Calculated properties

rhombohedral CsCrTe2 (space group R3m), neutral Cr vacancy (V_Cr), 28-atom supercell, referenced to the pure elements; LDA (remark: doubtful: it includes the strain energy of another functional's geometry); E_form 1.58 eV
trigonal CrMo3C2N2 (space group P3m1), neutral C vacancy (V_C) (next to 6 Mo), 32-atom supercell, referenced to the pure elements; r²SCAN; E_form 1.82 eV
monoclinic Ta3TiC3Si (space group Cm), neutral C vacancy (V_C) (next to 4 Ta and 1 Ti), 24-atom supercell, referenced to the pure elements; r²SCAN (remark: doubtful: it includes the strain energy of another functional's geometry); E_form 1.77 eV
tetragonal Hf2Co2Pt2ZnAl (space group P-4m2), neutral antisite Hf on the Pt sublattice (Hf_Pt), 32-atom supercell, referenced to the pure elements; PBEsol; E_form 2.89 eV
orthorhombic NbRhP (space group Pnma), neutral antisite Nb on the Rh sublattice (Nb_Rh), 24-atom supercell, referenced to the pure elements; SevenNet-0 (machine-learned potential); E_form 0.43 eV
LaRhGa5 (space group P4/mmm), neutral La interstitial, 28-atom cell, from the pure elements; r2SCAN+SOC (remark: doubtful: it includes the strain energy of another functional's geometry); E_form -1.79 eV
orthorhombic Pt5Zn3 (space group Cmmm), neutral antisite Zn on the Pt sublattice (Zn_Pt) (site 1 of 3), 32-atom host supercell, Pt-rich regime; BEEF-vdW (remark: doubtful: it includes the strain energy of another functional's geometry); E_form 0.13 eV
hexagonal Hf4AlC2Te (space group P-6m2), neutral antisite Al on the Hf sublattice (Al_Hf) (site 1 of 2), 32-atom supercell, referenced to the pure elements; BLYP (remark: doubtful: it includes the strain energy of another functional's geometry); E_form 1.98 eV
PtPdAgAl (space group P4mm), neutral Pd-on-Al antisite, 32-atom cell, from the pure elements; PBEsol; E_form 2.10 eV
tetragonal ordered In0.75Ga0.25N (space group I-42m), neutral Ga self-interstitial (Ga_i), 32-atom supercell, referenced to the pure elements; PET-OMat-S (machine-learned potential); E_form 4.87 eV
rhombohedral ordered Ga0.75Al0.25N (space group R3m), neutral Ga vacancy (V_Ga) (site 2 of 3), 32-atom supercell, referenced to the pure elements; vdW-DF (remark: doubtful: it includes the strain energy of another functional's geometry); E_form 6.52 eV
tetragonal ScPtPd6 (space group P4/mmm), neutral Pt vacancy (V_Pt), 32-atom supercell, referenced to the pure elements; vdW-DF2 (remark: doubtful: it includes the strain energy of another functional's geometry); E_form 0.06 eV
orthorhombic Nb12InSb3 (space group Pmmm), neutral C interstitial defect (C_i), 32-atom supercell, referenced to the pure elements; r2SCAN+SOC (remark: doubtful: it includes the strain energy of another functional's geometry); E_form 1.49 eV
tetragonal LaZn3Si (space group I4mm), neutral Zn vacancy (V_Zn) (4-fold site), 25-atom supercell, referenced to the pure elements; PET-OMAD-S (machine-learned potential); E_form 1.16 eV
orthorhombic In7N2PAs4 (space group Imm2), neutral In vacancy (V_In) (site 5 of 7), 28-atom supercell, referenced to the pure elements; HSE06 (remark: doubtful: it includes the strain energy of another functional's geometry); E_form 3.98 eV
sudovikovite (PtSe2), neutral antisite Se on the Pt sublattice (Se_Pt), 27-atom host supercell, Pt-rich regime; PBEsol (remark: doubtful: it includes the strain energy of another functional's geometry); E_form 2.02 eV
Ba2CaTaO6 (space group C2/m), neutral Ba interstitial, 30-atom cell, from the pure elements; SevenNet-l3i5 (machine-learned potential); E_form 1.41 eV
tetragonal Ag5Al (space group P4/mmm), neutral antisite Al on the Ag sublattice (Al_Ag) (site 3 of 3), 24-atom host supercell, Ag-rich regime; r²SCAN; E_form -0.09 eV
rhombohedral Sc4Pd2CuIn (space group R-3m), neutral antisite In on the Pd sublattice (In_Pd), 32-atom supercell, referenced to the pure elements; HSE06 (remark: doubtful: it includes the strain energy of another functional's geometry); E_form 1.20 eV
CuIrGeS4 (space group Imma), neutral S vacancy (next to 1 Cu, 1 Ge and 2 Ir), 28-atom cell, from the pure elements; MACE-MPA-0 (machine-learned potential); E_form 2.21 eV
cubic TaFe4In (space group F-43m), neutral antisite Ta on the Fe sublattice (Ta_Fe), 24-atom supercell, referenced to the pure elements; PBEsol; E_form 0.90 eV
tetragonal Pd12Zn3Bi (space group P4/mmm), neutral Zn vacancy (V_Zn) (site 1 of 2), 32-atom supercell, referenced to the pure elements; PET-OMat-S (machine-learned potential); E_form 2.33 eV
orthorhombic Hf4SiN2 (space group Cmcm), neutral Si vacancy (V_Si), 42-atom supercell, referenced to the pure elements; r²SCAN; E_form 2.12 eV
MnCoPd6 (space group P4/mmm), neutral O interstitial, 32-atom cell, from the pure elements; HSE06 (remark: doubtful: it includes the strain energy of another functional's geometry); E_form 0.63 eV
trigonal Rh2Cu (space group P-3m1), neutral antisite Cu on the Rh sublattice (Cu_Rh), 27-atom host supercell, Rh-rich regime; MACE-MPA-0 (machine-learned potential); E_form -0.19 eV
Ba3CoTa2O9 (space group P-3m1), neutral Co-on-Ta antisite, 30-atom cell, from the pure elements; LDA (remark: doubtful: it includes the strain energy of another functional's geometry); E_form 8.08 eV
trigonal KNiAu3C6N6 (space group P312), neutral C vacancy (V_C), 34-atom supercell, referenced to the pure elements; r²SCAN; E_form 3.10 eV
Ba5Al5P (space group P-6m2), neutral P vacancy, 44-atom cell, from the pure elements; MS-PBEl (remark: doubtful: it includes the strain energy of another functional's geometry); E_form 2.57 eV
hexagonal Zr3Ti3Ge2P (space group P-62m), neutral Ti vacancy (V_Ti), 27-atom supercell, referenced to the pure elements; MACE-MPA-0 (machine-learned potential); E_form 2.27 eV
hexagonal AgF (space group P6_3/mmc), neutral Ag vacancy (V_Ag), 36-atom host supercell, F-rich regime; r2SCAN+D4; E_form -1.04 eV
orthorhombic CaAl2S2Se2 (space group Cccm), neutral antisite S on the Se sublattice (S_Se), 56-atom supercell, referenced to the pure elements; rev-vdW-DF2 (remark: doubtful: it includes the strain energy of another functional's geometry); E_form -0.61 eV
trigonal GdAl2Si2 (space group P-3m1), neutral Si vacancy (V_Si), 30-atom supercell, referenced to the pure elements; MACE-MPA-0 (machine-learned potential); E_form 1.72 eV